DFT results

Q: What does WC give for cubic Ca2AuN (Fm-3m) (at 10 GPa) (remark: doubtful: the gap is so narrow that the bands may be inverted)?
A: The CBM effective mass is 0.12 m₀.